First-principles data

Task: estimate the DFT-r2SCAN result for the V(N)[0] defect in Ca2LaNSn (space group P4/mmm, tetragonal) (N-rich).
Answer: ΔEf 3.5 eV

Task: estimate the DFT-r2SCAN result for Au3Ba2Zn (space group Pmm2, orthorhombic).
Answer: E_form -0.7 eV atom⁻¹

Q: What does DFT-r2SCAN give for BeGe2N4Zn (space group Pc, monoclinic)?
A: The theoretical band gap is 3.0 eV.

Task: estimate the DFT-r2SCAN result for a (151)-oriented surface of C49 Si2Ti (space group Cmcm, orthorhombic).
Answer: surface energy σ 1.8 J m⁻²

Task: estimate the PBE0 result for Ba16Hf7RuO32 (space group P4/mmm) (remark: the magnetic order is undecided).
Answer: maximum on-site magnetic moment 1.15 μB and spontaneous magnetization 0.03 T

Q: What does DFT-r2SCAN give for a (100)-oriented surface of Ag3CuS2 (space group I41/a, tetragonal)?
A: The surface energy σ is 0.3 J m⁻².

Q: What does DFT-r2SCAN give for the (0001) surface of ZnIn2SnO6 (space group R3) (remark: may be polar)?
A: The surface energy σ is 1.2 J m⁻².

Task: estimate the DFT-r2SCAN result for BaC2N4Zn (space group Pbca, orthorhombic).
Answer: elongation of the Wulff polyhedron 1.36, Wulff shape flatness 1.07, percentage of total facet area from the dominant form in the equilibrium morphology 30 %, mean specific surface energy of the Wulff polyhedron 0.56 J m⁻², formation energy of a 5 nm nanoparticle -0.512 eV atom⁻¹ and equilibrium crystal shape (ECS) sphericity Ψ 0.897

Q: What does DFT-r2SCAN give for a (011)-oriented surface of Cd2GeO4 (space group Pnma, orthorhombic) (remark: perhaps lowered by a distortion)?
A: The surface energy σ is 0.7 J m⁻².

Q: What does r2SCANh give for Hg3CdSe4 (space group Pmn21)?
A: The magnetization M is 0.0 μB/atom.

Task: estimate the DFT-r2SCAN result for NiO18V11 (space group P1, triclinic).
Answer: theoretical band gap 0.0 eV

Task: estimate the DFT-r2SCAN result for a (100)-oriented surface of Cu3Ga2Sr (space group Cmcm, orthorhombic).
Answer: r²SCAN adsorption energy E_ads of molecularly adsorbed NH3 -0.74 eV